Simulation summary

| Crystal | Symmetry | Method | Root-mean-square band velocity at EF [10⁵ m/s] | Plasma frequency ωp along a [eV] | b-axis plasma energy ħω_p [eV] | Unscreened plasma frequency along c [eV] |
|---|---|---|---|---|---|---|
| NiCuZn2 | P4/mmm | DFT (r2SCAN) | 7.95 | 6.60 | 6.60 | 8.75 |
| Al₅FeMn₄ | P4/mmm | DFT (r2SCAN) | 3.31 | 2.96 | 2.96 | 3.26 |